- SrLaCuS3 (Cmcm): DFT-r2SCAN magnetic moment 0.0 Bohr magnetons per atom
- Ca8NiPt7F48 (R-3): r2SCAN0 magnetic moment 0.0 Bohr magnetons per atom
- 2H-NbSe2 (P63/mmc): r2SCAN+rVV10 (remark: the magnetic order is undecided) magnetic moment 0.3 Bohr magnetons per atom
- AgAlP2Se6 (P312): r2SCAN+rVV10 magnetic moment 0.0 Bohr magnetons per atom